Calculated properties

We ran ωB97M-V/SMD//B3LYP-D4 with no outer waters on the uncharged aqueous species [LaCl₂(OH)(H₂O)₄] (distorted pentagonal bipyramidal, singlet) and found that its IAO partial charge of La is 1.45 e, its average intrinsic atomic orbital (IAO) charge per Cl ligand is -0.68 e, its average IAO charge per water ligand is 0.12 e, its IAO partial charge of the OH ligand is -0.57 e and its IAO charge on the most positive H is 0.426 e.